Calculated properties

crystal  symmetry  system  functional  remark  result
Cr7Ge  Pm-3  +2% biaxial strain in the (111) plane, other dimensions held  mBEEF  -  DOS near E_F (about ±0.2 eV) 0.783 states/eV per atom
cubic Zr3Mo5  Im-3m, cubic  -  HSE06  -  DOS near E_F (about ±0.2 eV) 1.073 states/eV per atom
tetragonal Pd8Cu  I4/mmm, tetragonal  -  r2SCAN  -  DOS near E_F (about ±0.2 eV) 1.495 states/eV per atom; polycrystalline shear modulus in the Voigt-Reuss-Hill approximation 50.97 GPa; Young's modulus (Voigt–Reuss–Hill average) 139.9 GPa; elastic tensor component C11 267.9 GPa; elastic tensor component C12 113.7 GPa; elastic tensor component C13 165.5 GPa
CaGa2Bi2  P63/mmc  -  PBEsol  -  DOS near E_F (about ±0.2 eV) 0.076 states/eV per atom; polycrystalline shear modulus in the Voigt-Reuss-Hill approximation 22.20 GPa; Young's modulus (Voigt–Reuss–Hill average) 56.35 GPa; elastic tensor component C11 73.59 GPa; elastic tensor component C12 29.14 GPa; elastic tensor component C13 24.88 GPa
rhombohedral MgCu3S2Se2  R3m, rhombohedral  -  r2SCAN  -  DOS near E_F (about ±0.2 eV) 0.688 states/eV per atom
cubic PtRh3Al4  Im-3m, cubic  -  HSE06  -  DOS near E_F (about ±0.2 eV) 0.381 states/eV per atom
orthorhombic In2B2NAs3  Amm2, orthorhombic  under 3 GPa  BLYP  doubtful  DOS near E_F (about ±0.2 eV) 0.461 states/eV per atom
monoclinic Lu3ScGe4  Cm, monoclinic  (010)-plane biaxial strain: +2%  r2SCAN  -  DOS near E_F (about ±0.2 eV) 0.411 states/eV per atom; avg. in-plane stress (+ = tension) 3.734 GPa